GGA-PBEsol gives the (11-20) face of hexagonal ScZrSnC in P6_3mc (t_film = 6.7 Å) a surface energy of 1.94 J/m2.

GGA-PBEsol predicts that the (001) face of monoclinic Nb2WMo6 in C2/m (t_film = 9.8 Å) has a surface energy of 3.29 J/m2.

PET-MAD-S 1.6 (machine-learned potential) predicts that the (010) face of orthorhombic V7Ru5 in Cmmm (t_film = 6.3 Å) has a surface energy of 2.57 J/m2.

r²SCAN gives the (11-20) surface of CdHg3Se2Te2 in R3m (6.7 Å film) a surface energy of 0.21 J/m2.

SG4 predicts that the (110) surface of Ca2MgAu in P4/mmm (7.6 Å film) (remark: doubtful: it includes the strain energy of another functional's geometry) has a surface energy of 0.68 J/m2.

r2SCAN+D3(BJ) predicts that the (100) face of triclinic MgTiO3 in P-1 (t_film = 10.0 Å) has a surface energy of 1.03 J/m2.

HSE gives the (110) face of tetragonal Ir3Rh5 in P4/mmm (t_film = 5.7 Å) (remark: doubtful: it includes the strain energy of another functional's geometry) a surface energy of 2.93 J/m2.

DFT-LDA gives the (101) surface of Au2Sn in I4/mmm (13.6 Å film) (remark: doubtful: it includes the strain energy of another functional's geometry) a surface energy of 0.83 J/m2.

r²SCAN predicts that the (010) surface of Ta2NbW3 in Cmmm (20.4 Å film) has a surface energy of 2.98 J/m2.

HSE gives the (101) face of tetragonal ScZr4In5 in P4/mmm (t_film = 9.3 Å) (remark: doubtful: it includes the strain energy of another functional's geometry) a surface energy of 1.56 J/m2.

DFT-LDA gives the (010) face of monoclinic Na2Cu2CrTe4 in C2/m (t_film = 4.0 Å) (remark: doubtful: it includes the strain energy of another functional's geometry) a surface energy of 0.48 J/m2.

HSE gives the (11-20) face of rhombohedral Ba2SrCa in R3m (t_film = 8.3 Å) (remark: doubtful: it includes the strain energy of another functional's geometry) a surface energy of 0.33 J/m2.